Calculated properties

Crystal; Symmetry; System; Theory; Remark; Result
AlAuSSe; Cm; -; SG4; -; "G_Hill 23.92 GPa; E_Hill 65.02 GPa; Γ-point frequency of the computational cell's topmost phonon branch 449.5 1/cm; isotropic Poisson ratio (VRH) 0.359; longitudinal sound velocity vl (polycrystalline) 4.011 km s⁻¹; aggregate shear-wave velocity VS 1.881 km s⁻¹"
Pd₅Ti₃; P4/mmm; Sn substituting for Pd (next to 2 Pd and 8 Ti), 1 out of 20; r²SCAN+D3(BJ)-ATM; -; density of electronic states g(E) within roughly 0.4 eV on either side of the Fermi level 0.658 states/eV per atom
BaVSn2F8; P-1; (010) surface, 16.5 Å film; HSE06; -; calculated E_gap 2.03 eV
Co₂PtW; I-4m2; -; EAM (force field); without LO-TO splitting; maximum zone-center phonon frequency (no LO-TO splitting) 242 1/cm
CuSb₂Sn; I-42d; -; HLE17; -; density of electronic states g(E) within roughly 0.2 eV on either side of the Fermi level 0.574 states/eV per atom
Sn2GeSi2; C2/m; (100) surface, 10.4 Å film, hydrogen-capped; HSE06; -; calculated E_gap 0.62 eV
AgAuH₆Rb₂; I4/mmm; Pb substituting for Au, 1 out of 4; r2SCAN; -; "a 6.019 Å; length of lattice vector c 8.762 Å; average distance from the dopant site to its 4 nearest neighbors 2.374 Å; change in average atomic volume -1.679 %"
Al₃AsB₂P₄; Cm; -; r²SCAN+D3(BJ); -; cell volume per atom 16.8 Å³ per atom
Al₅In₃P₈; R3m; Ni substituting for Al (site 4 of 5), 1 out of 20; r2SCAN; doubtful: the moment doesn't fit the electron count, so bands are partly filled on this k-mesh; "total spin magnetic moment of the cell 2.809 Bohr magnetons; largest on-site spin moment 1.359 Bohr magnetons"
F₆HHgLi₂; C2/m; -; r²SCAN+SOC; -; density of electronic states g(E) within roughly 0.2 eV on either side of the Fermi level 0.317 states/eV per atom
CoNi₄; R-3m; -; r2SCAN; -; cell volume per atom 10.6 Å³ per atom
Al₂BIr₆; Fm-3m; (111) slab, film thickness 18.1 Å; r2SCAN; -; "average nearest-neighbor distance 2.189 Å; z_max − z_min of the slab's atomic positions 15.80 Å; shortest interatomic contact 2.006 Å"